DFT results

* perovskite potassium trifluoronickelate: r2SCAN+U, quasi-harmonic to first order average linear thermal expansion coefficient at room temperature (r2SCAN+U) 14.7 ppm/K, mean linear thermal expansion coefficient from 300 to 1000 K calculated with r2SCAN+U 16.4 ppm/K, average Grüneisen parameter at room temperature (r2SCAN+U) 1.34, r2SCAN+U thermal pressure coefficient at room temperature 3.77 MPa/K; vs experiment: linear thermal expansion coefficient = 16.8 10⁻⁶/K (cubic, single crystal, 275.3 K, from smoothed lattice parameters, X-ray lattice parameter), Grüneisen parameter = 1.386 (perovskite, 298 K)